Computed values

monoclinic HfO2 (P21/c), Rh on Hf's site, net spin 2 μB at charge +1 and 1 μB at charge 0 by HSE06 hybrid DFT (remark: the spin is unsure; such values missed their lab check) → 0 K emission peak width (FWHM) for capture of a CBM electron by the +1 charge state 0.48 eV
α-quartz SiO2 (P3221), Cr on Si's site, net spin 2 μB at charge 0 and 3 μB at charge -1 by r2SCAN meta-GGA (remark: such values missed their lab check) → 0 K emission peak width (FWHM) for capture of a CBM electron by the 0 charge state 0.61 eV, emission FWHM at 0 K for hole capture in charge state -1 0.62 eV
GaN, Pt at an interstitial site, net magnetization 1 μB (q = +1), 0 μB (q = 0) by r2SCAN meta-GGA (remark: such values missed their lab check) → 0 K emission peak width (FWHM) for capture of a CBM electron by the +1 charge state 0.39 eV
β-Si3N4, nitrogen–silicon divacancy (V_N–V_Si), N site, CN = 3 (Si), d_avg = 1.74 Å, M = 1 μB (q = 0), 0 μB (q = -1), metastable at q = 0 by DD-r2SCAN (remark: such values missed their lab check) → 0 K emission peak width (FWHM) for capture of a CBM electron by the 0 charge state 0.70 eV, emission FWHM at 0 K for hole capture in charge state -1 0.65 eV
Si, monovacancy, net magnetization 0 μB (q = 0), 1 μB (q = -1) by r2SCAN meta-GGA (remark: the spin is unsure; such values missed their lab check) → emission FWHM at 0 K for hole capture in charge state -1 0.08 eV
4H-SiC (P63mc), Pt on Si's site, on the hexagonal site of Si, net spin 1 μB at charge +1 and 2 μB at charge 0 by DD-r2SCAN (remark: the spin is unsure; such values missed their lab check) → 0 K emission peak width (FWHM) for capture of a CBM electron by the +1 charge state 0.34 eV, emission FWHM at 0 K for hole capture in charge state 0 0.34 eV